Computed values

fourth intermediate in the aqueous cleavage of the Si-N bond of Si(NH2)2(OH)-NHSiH3 (a cluster model of silicon nitride) by H2SO4, 3 further explicit waters, etchant at 1 mol/L, its parts already together, associative path; at this point: adduct
functional: ωB97M-V/SMD//B3LYP-D4
Si-N Wiberg bond order (bond to the leaving group): 0.56
intrinsic atomic orbital charge on the central Si: 1.81 e
intrinsic atomic orbital charge on the leaving N: -0.99 e

gaseous MnH(CO)4, name: tetracarbonylhydridomanganese
functional: B2GP-PLYP-D3(BJ)//ωB97X-D3(BJ)
remark: not checked against measurements; a ground state's spin is unsure
adiabatic ionization energy: 9.09 eV

columnar-ordered B-substituted wurtzite AlN (B on 25% of cation sites, filled columns parallel to the c axis), stress-free, Al36B12N48 cell, uniform polarization reversal through the layered hexagonal structure
functional: DFT (LDA)
spontaneous polarization (half the charge switched along c): 146.6 μC/cm²

amorphous multicomponent oxide with In, Ga and Zn cations in a mole ratio of 1:3:6, H atom (neighbours Zn at 1.57 Å (which has 3 O), Zn at 1.72 Å (3 O); nearest O at 2.89 and 2.90 Å) at an O vacancy holding two H (charge 0; as two H on metals; the missing O was bonded to 1 Ga and 3 Zn; nearest metals Zn at 2.0 Å, Zn at 2.1 Å, Ga at 2.6 Å, Zn at 2.8 Å and Zn at 3.3 Å)
functional: HSE06 on r2SCAN geometries
remark: such values missed their lab check, which had only other elements; a learned potential made the glass
quadrupole coupling C_Q of ²H: 0.069 MHz
field-gradient asymmetry η: 0.53

zinc-blende GaAs [F-43m], Cl on As's site, charge +1, spin 1/2, about C3v symmetry, nucleus: Ga with 4 As at 2.45 Å, 4.0 Å from the atom with the most spin, mean of 3 alike
functional: PBEsol on HSE06 geometries
remark: this charge is never the stable one; the isotropic part lacks core polarization
isotropic ⁶⁹Ga hyperfine coupling a: 144 MHz
axial ⁶⁹Ga hyperfine coupling b (A∥ = a + 2b): 3.93 MHz

cyclo-CCHCHCHCH adsorbed on Rh(111)
functional: r2SCAN+rVV10//rev-vdW-DF2
remark: the same calculation in rev-vdW-DF2 missed its lab check; the slab's lower magnetic state isn't used
formation energy (against CH4(g) and H2(g)): 5.31 eV

reaction of adsorbed MoO2F2 with adsorbed AlH2 to form adsorbed AlH2F and MoO2F on Mo(110)
functional: rev-vdW-DF2
remark: this method puts whole depositions too far uphill
reaction energy (each species adsorbed separately): -1.07 eV

CH3CHCH* on Si-terminated C54-TiSi2(111)
functional: rev-vdW-DF2
shortest bond from adsorbate C to surface Si: 1.81 Å
shortest bond from adsorbate C to surface Ti: 2.27 Å
longest C-H bond length within the adsorbate: 1.11 Å
longest C-C bond length within the adsorbate: 1.52 Å

ionizing electron–molecule collision e + Al(SH) → SH + Al⁺ + 2e in the gas phase
functional: r2SCAN-D4//ωB97X-D3(BJ)
remark: not checked against measurements
thermochemical threshold energy at 0 K: 9.97 eV

a parallel bilayer of SnS2 on H-MoTe2 in AbA BcA stacking, sites lettered from the bottom, anions in capitals, strained to a common lattice
functional: optB86b-vdW
remark: not checked against measurements
theoretical band gap: 0.25 eV

3C-silicon carbide [F-43m, cubic], Co interstitial defect (Co_i), in the lowest form on its migration path
functional: DFT-HSE06
remark: not checked against measurements
lowest principal value of the elastic dipole (positive if it expands the crystal) (charge 0): 11.5 eV
middle principal value of the elastic dipole (positive if it expands the crystal) (charge 0): 12.0 eV
highest principal value of the elastic dipole (positive if it expands the crystal) (charge 0): 13.7 eV

an isolated pair of neutral O and Te atoms, lowest electronic state found, relative to the separate atoms
functional: scalar-relativistic MP2
remark: not checked against measurements
interaction energy (1.1 Å apart): 39.29 eV
interaction energy (1.2 Å apart): 20.86 eV
interaction energy (1.3 Å apart): 9.561 eV
interaction energy (1.4 Å apart): 2.824 eV
interaction energy (1.5 Å apart): -1.043 eV
interaction energy (1.6 Å apart): -3.125 eV

decomposition of adsorbed SiCl3OC(CH3)(CHC(CH3)(O)) to adsorbed SiCl2OC(CH3)(CHC(CH3)(O)) and an adsorbed chlorine atom on the silicon-terminated (011) surface of PtSi (indexed with b < a < c)
functional: rev-vdW-DF2
remark: this method missed its lab check
energy of the transition state relative to the gas-phase reactant: -1.64 eV

a shorted capacitor of tetragonal (P4mm) BaTiO3 (001) between Co-ended CoAl(001) electrodes, 17 cation planes thick, ending in BaO, CsCl-type CoAl strained to fit the film, abrupt single-domain model
functional: r2SCAN+rVV10
remark: not checked against measurements; sensitive to spin; carriers spilled into the film in r2SCAN+rVV10, so barriers and fields reflect a pinned band edge, not the interface
electric displacement field in the film's middle: 24.7 μC/cm²

O-site vacancy in amorphous quaternary In–Ga–Zn–O, In:Ga:Zn = 1:4:1, mean over 8 sites with 1 In + 2 Ga around the O site
functional: DFT-HSE06
remark: a learned potential made the glass; not checked against measurements
lowest single-hop barrier (charge +2, the vacancy moves): 0.68 eV

fluorinated wurtzite ZnO(10-10), with 11.9 F per nm², reaction ZnH* + F* → Zn vacancy + ZnHF(g) at a top Zn atom (originally bonded to 4 F and 1 O), 1.34 nm² cell
functional: rev-vdW-DF2//r2SCAN+rVV10
remark: not checked against measurements; a state may be metastable; the surface is metastable, as it has a lower form
desorption energy of the etch product: 1.52 eV

InCu4Ca [F-43m, cubic]
functional: TASK
remark: not checked against measurements
ballistic conductance per area (across the (001) plane): 0.596 ×10¹⁵ S/m²
ballistic conductance per area (across the (110) plane): 0.649 ×10¹⁵ S/m²
ballistic conductance per area (across the (111) plane): 0.644 ×10¹⁵ S/m²
ballistic conductance per area (mean over all planes): 0.632 ×10¹⁵ S/m²

freestanding (110)-oriented monoclinic ZrO2 (P21/c) thin film with a thickness of 7 cation layers, bare
functional: r2SCAN+rVV10
remark: not checked against measurements
spacing between cation layers 1 and 2 (counted from the face with the higher vacuum level): 1.850 Å
spacing between cation layers 2 and 3 (counted from the face with the higher vacuum level): 1.662 Å
spacing between cation layers 3 and 4 (counted from the face with the higher vacuum level): 2.086 Å
spacing between cation layers 4 and 5 (counted from the face with the higher vacuum level): 1.492 Å
spacing between cation layers 5 and 6 (counted from the face with the higher vacuum level): 2.252 Å
spacing between cation layers 6 and 7 (counted from the face with the higher vacuum level): 1.284 Å

gas-phase dissociative electron attachment e⁻ + SeH(tBu) → Se(tBu) + H⁻
functional: PBE0-D3(BJ)//ωB97X-D3(BJ)
remark: not checked against measurements
thermochemical threshold energy at 0 K: 2.56 eV

gaseous GeH2(tBu)⁺, cation of: (tert-butyl)dihydridogermanium
functional: ωB97M-V//ωB97X-D3(BJ)
ground-state spin multiplicity: 1

gas-phase dissociation Ge(O)Me2⁺ → GeMe2⁺ + O
functional: ωB97M-V//ωB97X-D3(BJ)
remark: not checked against measurements
dissociation energy at 0 K: 3.75 eV

dissociation of SbFBr into SbF and Br in the gas phase
functional: ωB97M-V//ωB97X-D3(BJ)
remark: not checked against measurements
bond dissociation energy at 0 K: 2.72 eV

PZT 50/50 [R3m, rhombohedral], Ru interstitial defect (Ru_i)
functional: DD-RSH-CAM
remark: a lower state may be missing; this method missed its lab check on levels
emission width at 300 K (hole capture at charge +1): 0.49 eV

gas-phase negative ion formation via e⁻ + GeCl2(PH3) → GeCl(PH3) + Cl⁻
functional: PBE0-D3(BJ)//ωB97X-D3(BJ)
remark: not checked against measurements
thermochemical threshold energy at 0 K: 0.36 eV

InGaZnO4 in the amorphous phase, O atom (neighbours Ga at 1.86 Å (which has 4 O), Zn at 1.93 Å (4 O), In at 2.11 Å (5 O)), defect-free, quenched sample 8, 1 eV broadening, energy scale calibrated to ZnO's measured peak
functional: r2SCAN with a full core hole
remark: not checked against measurements; a learned potential made the glass
peak cross-section of the O K-edge absorption (1st of 3 peaks): 0.80 Mb
peak cross-section of the O K-edge absorption (2nd of 3 peaks): 0.88 Mb
peak cross-section of the O K-edge absorption (3rd of 3 peaks): 0.55 Mb

second transition state in the aqueous cleavage of the Si-C bond of Si(OH)3-CH2OH (a cluster model of a low-k film, as made or after a plasma) by F⁻, 3 further explicit waters, etchant at 1 mol/L, associative path; at this point: Si-C breaks and H transfer
functional: B3LYP-D4/C-PCM
Si-C distance (bond to the leaving group): 2.701 Å
magnitude of the imaginary frequency: 526 cm-1

gas-phase dissociative ionization e⁻ + Al(vinyl)Cl → Al(vinyl) + Cl⁺ + 2 e⁻
functional: CCSD(T)//ωB97X-D3(BJ)
remark: not checked against measurements
thermochemical threshold energy at 0 K: 16.42 eV

dissociation step *CCCC → *CCC + *C on the (111) facet of NiSi terminated by both Ni and Si
functional: optB88-vdW//rev-vdW-DF2
remark: not checked against measurements; the surface itself rearranges
reaction energy (each species adsorbed separately): -0.04 eV

alpha-silicon nitride, As interstitial defect (As_i), with the pure elements as reservoirs
functional: DFT-HSE06
remark: a lower state may be missing; not checked against measurements
formation energy with Fermi level in mid gap: 5.66 eV
most stable charge with Fermi level in mid gap: 0.00 e
formation energy with Fermi level at valence band top (charge +3): 0.25 eV
formation energy with Fermi level at valence band top (charge +2): 0.96 eV
formation energy with Fermi level at valence band top (charge +1): 2.95 eV
formation energy with Fermi level at valence band top (charge 0): 5.66 eV

Sn(OH)3-NHSn(OH)3 + H3PO4 reaction in water (Sn–N cleavage, cluster model of an oxidized Sn nitride surface), 3 further explicit waters, etchant at 1 mol/L, a path on which the metal first binds the new group
functional: ωB97M-V/SMD//B3LYP-D4
remark: this method missed its lab check; includes the metal's uptake of water; the metal may hold too few waters; forms with a further bridge, which can be much lower, were left out
electronic energy of the reactant complex relative to the separated reactants: -159.1 kJ/mol
electronic energy of the first transition state relative to the separated reactants (Sn-O forms): -159.0 kJ/mol
electronic energy of the intermediate relative to the separated reactants (with the bond whole and a new group other than water on the metal): -221.4 kJ/mol
electronic energy of the product complex relative to the separated reactants: -187.8 kJ/mol

HF2⁻-induced Si–Si cleavage of Si(SiH3)3-SiH3 in water (cluster model for Si), 3 further explicit waters, etchant at 1 mol/L, associative path
functional: r2SCAN-D4/SMD//B3LYP-D4
remark: this method missed its lab check
Gibbs energy barrier at 25 °C (largest rise from the reactants or any minimum reached first): 136.7 kJ/mol
log10 of the Eyring rate per bond in s⁻¹ (25 °C, 1 mol/L of etchant): -11.1

bare monoclinic HfO2(001), ordered monolayer of the carboxylic acid C7H6O2 (R-COOH → RCOO* + H*, R = phenyl, H* on a surface anion), 2.53 molecules per nm², 2 per cell
functional: rev-vdW-DF2
remark: not checked against measurements; includes a rearrangement of the surface
reaction energy per molecule (from the uncoated surface and the gas, negative if favourable): -2.90 eV
reaction energy per area (from the uncoated surface and the gas, negative if favourable): -7.3 eV/nm²